First-principles data

clean 2×1-reconstructed Si(001) surface, band of the antisymmetric Si-Cl stretch of Cl bonded to Si (one mode per cell) at the reacting site after the step SiCl2(g) → SiCl2* (at the two atoms of one dimer (bare Si and bare Si)), supercell cross-section 2.4 nm²
functional: rev-vdW-DF2
remark: the product may have lower forms
⟨d⟩ of the stretching bonds: 2.068 Å

hydroxylated α-cristobalite SiO2(101) (single silanols, 4.9 OH/nm²), band of the O-H stretch of hydrogen-bonded OH bonded to Si (the higher in wavenumber of 2 such; one mode per cell) at the reacting site after the step O-H* + Mo(NtBu)2(NMe2)2 → O-Mo(NtBu)2(NMe2)* + HNMe2, supercell cross-section 1.6 nm²
functional: r2SCAN+rVV10
remark: the product may have lower forms
⟨d⟩ of the stretching bonds: 0.973 Å
bond-projected interatomic force constant in Cartesian coordinates: 45.1 eV/Å²
hydrogen-bonding distance r(H···O): 2.15 Å

(0001)-oriented β-Si3N4 with 6.0 NH2 and 6.0 NH surface species per nm², band of the N-H stretch of hydrogen-bonded NH bonded to two Si (mixed with the N-H stretch of weakly hydrogen-bonded NH bonded to two Si; one mode per cell) at the reacting site after the step Mo(CO)6 → Mo(CO)5* + CO, supercell cross-section 1.5 nm²
functional: r2SCAN+rVV10
remark: the product may have lower forms
⟨d⟩ of the stretching bonds: 1.014 Å
bond-projected interatomic force constant in Cartesian coordinates: 39.9 eV/Å²
contrib. of named motion to band: 70 %
hydrogen-bonding distance r(H···N): 2.08 Å